First-principles data

We ran r2SCAN on hexagonal GaOPSr in P6$_{3}$mc and found that its Kurtz–Perry effective second-harmonic generation coefficient d$_{KP}$ is 3.02 pm/V, its maximum SHG coefficient d for parallel pump and harmonic polarizations is 5.87 pm/V and its Miller's rule coefficient Δ is 0.021 pm/V.

We ran r²SCAN+U on SrVSiO5 in C2/c (remark: has imaginary modes) and found that its lowest phonon frequency ω$_{min}$ (imaginary shown as negative) is -223 cm⁻¹, its maximum phonon frequency is 989 cm⁻¹ and its frequency of the uppermost LO branch as q → 0 is 975 cm⁻¹.

We ran r²SCAN + SOC on holes in CaAlTaO5 in C2/c and found that its Seebeck coefficient S at T = 600 K and doping concentration 1e+18 cm⁻³ is 777 uV/K, its Seebeck coefficient S at T = 600 K and doping concentration 1e+19 cm⁻³ is 579 uV/K, its Seebeck coefficient S at T = 600 K and doping concentration 1e+20 cm⁻³ is 381 uV/K and its Seebeck coefficient S at T = 600 K and doping concentration 1e+21 cm⁻³ is 190 uV/K.

We ran r2SCAN on cubic Li$_{9}$NS$_{3}$ in Pm-3m and found that its rms atomic displacement of lithium per Cartesian direction at 0 K is 0.090 Å, its rms atomic displacement of nitrogen per Cartesian direction at 0 K is 0.059 Å and its rms atomic displacement of sulfur per Cartesian direction at 0 K is 0.053 Å.